Calculated properties

formula; system; functional; remark; quadrupole coupling C_Q of ¹⁷O [MHz]; field-gradient asymmetry η
InGaZnO4 (amorphous); "O atom (bonded to 3 In and 1 Ga; 3.76 Å from the defect) at an O vacancy (charge 0; the missing O was bonded to 3 In and 1 Ga; nearest metals Ga at 1.8 Å, In at 2.0 Å, In at 2.3 Å, In at 2.6 Å and Ga at 3.6 Å)"; DFT (r2SCAN); "such values missed their lab check; a learned potential made the glass; it may ionize in a larger cell"; -2.20; 0.78